decomposition of chemisorbed or physisorbed (CH₃)₃CNH₂ to surface-bound CH₃C(CH₂)(CH₃)NH₂ and H on N/Ti-terminated TiN(100) by r2SCAN+rVV10//rev-vdW-DF2 (remark: not checked against measurements) → reaction energy (each species adsorbed separately) 0.66 eV
amorphous SiO2 with 4.1 OH per nm², reaction O-H* + MoO2Br2 → O-MoO2Br* + HBr at a full inhibitor layer of (dimethylamino)trimethylsilane (bound by SiMe3(NMe2) + H* → SiC3H9* + C2H7N; 2.8 per nm²), less one molecule per cell,, 1.45 nm² cell, gas at 10 Pa by transition-state theory on rev-vdW-DF2//r2SCAN+rVV10 (remark: not checked against measurements; one patch of a glass that a learned potential made; the slab has a lower form; with estimated vibrations) → log10 of the net rate per site in s⁻¹, ignoring competing reactions (250 °C) -3.9, log10 of the net rate per site in s⁻¹, ignoring competing reactions (400 °C) -3.1, log10 of the net rate per site in s⁻¹, ignoring competing reactions (550 °C) -2.6
wurtzite-type ZnO(10-10), clean surface, ligand transfer O* + BBr3 → O-BBr2* + Br*, which hands Br to a top Zn atom (originally bonded to 3 O), surface unit cell of 1.34 nm² by RPBE//r2SCAN+rVV10 (remark: not checked against measurements) → reaction energy (from the separated reactants to the product) -2.00 eV
gaseous ZrOBr, name: bromooxozirconium by PBE0-D3(BJ)//ωB97X-D3(BJ) (remark: not checked against measurements) → vertical ionization energy 7.24 eV, adiabatic ionization energy 7.15 eV, vertical electron affinity 1.45 eV, adiabatic electron affinity 1.51 eV, anion vertical detachment energy 1.58 eV
monoclinic HfO₂, iridium interstitial (Irᵢ), N↑ − N↓ equivalent to 1 μB at q = 0 and 0 μB at q = -1, higher-lying local minimum at q = -1 by r2SCAN + one-dimensional multiphonon theory with HSE06 coupling (remark: one charge is never the lowest (negative U); from an extrapolated curve; near or past the s-wave limit, so it only shows fast capture; such values missed their lab check badly, and real capture can be far faster) → direct multiphonon capture cross-section at 300 K (electron capture at charge 0) 8.2e-14 cm²
interstitial H in amorphous In2O3, 180-atom sample no. 3, Fermi level at the conduction band minimum, against ½H2 by DD-PBE0 (remark: a learned potential made the glass; not checked against measurements; includes a lasting rearrangement of the glass) → formation energy at the most stable site (charge -1, as a hydroxyl beside two trapped electrons) -0.66 eV
hfac ligand transfer from SiHOC(CF₃)(CHC(CF₃)(O))* to the Rh(211) surface to give SiH*, hfac: hexafluoroacetylacetonate by RPBE//rev-vdW-DF2 (remark: a lower path, on which other bonds change too, may exist; the saddle is mainly another motion than the bond's breaking) → activation barrier from the adsorbed reactant 1.52 eV
wurtzite GaN doped with 33.3% Y on the cation sites, uniform switching path through layered-hexagonal, (0001) film, ε_biax = -2%, one quasirandom Ga₃₂Y₁₆N₄₈ cell by r2SCAN+rVV10 (remark: this method missed its lab check; real films switch at far lower fields) → intrinsic coercive field from the path's steepest slope (forward) 33.3 MV/cm, intrinsic coercive field from the path's steepest slope (backward) 36.8 MV/cm
Si(100)-(2×1), with one H on each dimer atom, etch step H2O2(g) → H2O (near the surface, with no covalent bond to it) + O (on the site's own Si and its neighbour Si), with the surface's Si-Si parted (the first reaction of H2O2 near the Si-Si back bond of (*O)(*Si)(*SiH)SiH; O inserted in one of its back bonds), 1.18 nm² cell by transition-state theory on r2SCAN+rVV10 (remark: this method missed its lab check on barriers; another bond may react more easily) → log10 of the rate of crossing the barrier in s⁻¹ (from the gas at 1 Torr, per free site, 25 °C) -0.7, log10 of the rate of crossing the barrier in s⁻¹ (from the gas at 1 Torr, per free site, 250 °C) 0.5, log10 of the rate of crossing the barrier in s⁻¹ (from the gas at 1 Torr, per free site, 600 °C) 1.4, log10 of the rate constant of crossing the barrier in s⁻¹ (from the adsorbed state, 25 °C) 4.2, log10 of the rate constant of crossing the barrier in s⁻¹ (from the adsorbed state, 250 °C) 7.7, log10 of the rate constant of crossing the barrier in s⁻¹ (from the adsorbed state, 600 °C) 9.6
*CH₃N → *CH₃ + *N on C54-TiSi₂(111) (Si-terminated) by harmonic transition-state theory on RPBE//rev-vdW-DF2 (remark: a lower minimum than the products' lies just after the saddle) → log10 of the backward rate constant in s⁻¹ (300 °C, per site at unit coverages) -3.2
bond cleavage in gaseous OsO₃F₂⁻ yielding OsO₂F₂⁻ and a neutral O atom by ωB97M-V//ωB97X-D3(BJ) (remark: not checked against measurements; far from the other functionals) → dissociation energy at 0 K 4.18 eV
bare Co(0001), C atom (bonded to N and 2 C) of intact adsorbed aniline, coverage 1.19 per nm² by PBEsol ΔSCF on r2SCAN+rVV10 geometries (remark: not checked against measurements) → core-level C 1s binding-energy shift (relative to C bonded to N and 2 C in gaseous aniline, after adding the adsorbate-free surface's work function) -0.39 eV
transition state of the gas-phase reaction MoO2Br2 + B(OH)(OSiH3)2 → MoO2(OB(OSiH3)2)Br + HBr, singlet path; second reactant: a molecular model of boron's hydroxyl; surface modeled: silica by ωB97X-D3(BJ) (remark: another of the model's groups binds in the highest saddle, which may lie too low) → H-Br distance (forming bond) 1.61 Å, H-Br Mayer bond order (forming bond) 0.61
reaction Ir(hfac)* → Ir(CF3C(O)CC(CF3)O)* + H* on Ir(211), hfac: hexafluoroacetylacetonate by optB88-vdW//rev-vdW-DF2 (remark: this method puts whole depositions too far uphill) → reaction energy (each species adsorbed separately) -0.21 eV
clean W(110) surface, reaction HfCl4 → HfCl3* + Cl* at a full inhibitor layer of isopropanol (bound by iPrOH → C3H7O* + ½ H2; 4.0 per nm²), less one molecule per cell,, 1.48 nm² surface unit cell by rev-vdW-DF2//r2SCAN+rVV10 (remark: not checked against measurements) → reaction energy (from the separated reactants to the adsorbed products) -2.26 eV
a-InGaZnO₄ cooled at a rate of 3 × 10¹² K/s, 12 O atoms (those within 4 Å of the defect) at an O vacancy (charge 0; the missing O was bonded to 1 In, 1 Ga and 2 Zn; nearest metals Ga at 1.6 Å, Zn at 1.9 Å, Zn at 2.5 Å, In at 2.5 Å and Ga at 3.5 Å) by r2SCAN (remark: not checked against measurements; a learned potential made the glass) → mean initial-state O 1s binding-energy shift (relative to the same atoms without the defect) -0.02 eV